a-InGaZnO$_4$ (low density, 5.53 g/cc), In atom (bonded to 5 O at 2.05 to 2.30 Å), defect-free, melt-quenched sample 6
functional: HSE06 on r²SCAN geometries
remark: such values missed their lab check, which had only other elements; a learned potential made the glass
¹¹⁵In quadrupole coupling C_Q (eQV_zz/h): 204 MHz

amorphous In-Zn mixed oxide with a molar In-to-Zn ratio of 1:2, In atom (bonded to 5 O at 2.09 to 2.18 Å), defect-free, melt-quenched sample 1
functional: r²SCAN with semicore states
remark: such values missed their lab check, which had only other elements; a learned potential made the glass
¹¹⁵In quadrupole coupling C_Q (eQV_zz/h): 225 MHz